With TASK on r²SCAN geometries, we obtain for SiGe (F-43m) at a substitutional Sb doping level of 2.2×10²⁰ cm⁻³ (Ge-site dopant fraction x = 0.926%) (ordered alloy, periodic array of neutral dopants, at the undoped r2SCAN lattice, no spin-orbit coupling) (remark: not checked against measurements) an energy of the L valley above the CBM (undoped) of 0.541 eV and a doping-induced shift of the L valley relative to the conduction band edge of 0.010 eV.

Calculations on GaAs (F-43m) with Mg on 1.56% of the Ga sites (3.4×10²⁰ cm⁻³) (periodic array of neutral dopants, at the undoped r2SCAN lattice, no spin-orbit coupling) with TASK on r²SCAN geometries (remark: not checked against measurements) yield an energy of the L valley above the CBM (undoped) of 0.338 eV and a doping-induced shift of the L valley relative to the conduction band edge of -0.004 eV.

With TASK on r²SCAN geometries, we obtain for SiGe (F-43m) with Sn on 3.12% of the Ge sites (7.3×10²⁰ cm⁻³) (ordered alloy, periodic array of neutral dopants, at the undoped r2SCAN lattice, no spin-orbit coupling) (remark: not checked against measurements) an energy of the L valley above the CBM (undoped) of 0.541 eV and a doping-induced shift of the L valley relative to the conduction band edge of 0.020 eV.

Calculations on GaAs (F-43m) with Ge on 1.56% of the Ga sites (3.4×10²⁰ cm⁻³) (periodic array of neutral dopants, at the undoped r2SCAN lattice, no spin-orbit coupling) with LAK on r²SCAN geometries (remark: not checked against measurements) yield an energy of the L valley above the CBM (undoped) of 0.271 eV.

With r2SCAN, we obtain for SiGe (F-43m) at a substitutional Sb doping level of 3.7×10²⁰ cm⁻³ (Si-site dopant fraction x = 1.56%) (ordered alloy, periodic array of neutral dopants, at the undoped r2SCAN lattice, no spin-orbit coupling) (remark: not checked against measurements) an energy of the L valley above the CBM (undoped) of 0.421 eV and a doping-induced shift of the L valley relative to the conduction band edge of -0.009 eV.

Calculations on SiGe (F-43m) with Tl on 3.12% of the Ge sites (7.3×10²⁰ cm⁻³) (ordered alloy, periodic array of neutral dopants, at the undoped r2SCAN lattice, no spin-orbit coupling) with TASK on r²SCAN geometries (remark: not checked against measurements) yield an energy of the L valley above the CBM (undoped) of 0.541 eV and a doping-induced shift of the L valley relative to the conduction band edge of 0.009 eV.

Calculations on GaAs (F-43m) at a substitutional Zn doping level of 8.1×10²⁰ cm⁻³ (Ga-site dopant fraction x = 3.7%) (periodic array of neutral dopants, at the undoped r2SCAN lattice, no spin-orbit coupling) with HSE06 on r²SCAN geometries (remark: not checked against measurements) yield an energy of the L valley above the CBM (undoped) of 0.405 eV and a doping-induced shift of the L valley relative to the conduction band edge of 0.004 eV.

With TASK on r²SCAN geometries, we obtain for SiGe (F-43m) at a substitutional Ga doping level of 7.3×10²⁰ cm⁻³ (Si-site dopant fraction x = 3.12%) (ordered alloy, periodic array of neutral dopants, at the undoped r2SCAN lattice, no spin-orbit coupling) (remark: not checked against measurements) an energy of the L valley above the CBM (undoped) of 0.541 eV and a doping-induced shift of the L valley relative to the conduction band edge of 0.006 eV.

Calculations on SiGe (F-43m) at a substitutional C doping level of 2.2×10²⁰ cm⁻³ (Si-site dopant fraction x = 0.926%) (ordered alloy, periodic array of neutral dopants, at the undoped r2SCAN lattice, no spin-orbit coupling) with r2SCAN (remark: not checked against measurements) yield an energy of the L valley above the CBM (undoped) of 0.421 eV and a doping-induced shift of the L valley relative to the conduction band edge of -0.052 eV.

With r2SCAN, we obtain for SiGe (F-43m) at a substitutional Sb doping level of 8.7×10²⁰ cm⁻³ (Ge-site dopant fraction x = 3.7%) (ordered alloy, periodic array of neutral dopants, at the undoped r2SCAN lattice, no spin-orbit coupling) (remark: not checked against measurements) an energy of the L valley above the CBM (undoped) of 0.421 eV and a doping-induced shift of the L valley relative to the conduction band edge of 0.014 eV.

With HSE06 on r²SCAN geometries, we obtain for SiGe (F-43m) at a substitutional Al doping level of 7.3×10²⁰ cm⁻³ (Ge-site dopant fraction x = 3.12%) (ordered alloy, periodic array of neutral dopants, at the undoped r2SCAN lattice, no spin-orbit coupling) (remark: not checked against measurements) an energy of the L valley above the CBM (undoped) of 0.427 eV and a doping-induced shift of the L valley relative to the conduction band edge of 0.025 eV.